DFT results

compound, space group, method, net spin moment [μB per atom]
tetragonal YMg₂Zr₅CN₇, "I4mm, #107", r2SCAN, 0.0
LiMg3SnB4H, P3m1, r2SCAN, 0.0